According to HSE06 hybrid DFT, the phosphorus–vacancy complex (P_N–V_N) in wurtzite gallium mononitride in P63mc (charge 0, spin 1/2, about Cs symmetry, nucleus: Ga with 4 N at 1.93 to 1.94 Å, 6.19 Å from the atom with the most spin) (remark: the isotropic part lacks core polarization) has a ⁶⁹Ga isotropic hyperfine coupling of 58.0 MHz and a ⁶⁹Ga anisotropic hyperfine parameter b (A∥ = a + 2b) of 4.85 MHz.